{"compound": "pristine molybdenum (110) substrate", "system": "F atom (bonded to 3 Mo of the surface; one of 3 alike) of the adsorbed product of the step WF4* → WF3* + F* (earlier: WF6 dissociates at its bond to F, then the fragment gives F to the face), adsorbed at an areal density of 0.89/nm²", "method": "r2SCAN ΔSCF on r2SCAN+rVV10 geometries", "remark": "its lab check passed, but had no case like this; the product may have lower forms", "fluorine 1s electron binding energy below the Fermi level after calibration against a single experimental peak [eV]": 684.60}
{"compound": "α-cristobalite SiO2(101) with 4.9 single silanols per nm²", "system": "F atom (bonded to B; F-B 1.34 Å) of intact adsorbed BF3, coverage 0.61 per nm²", "method": "r2SCAN ΔSCF on r2SCAN+rVV10 geometries", "remark": "its lab check passed, but had no case like this", "F 1s XPS binding energy referred to the vacuum level of the surface before adsorption and calibrated to a single measured peak [eV]": 692.20}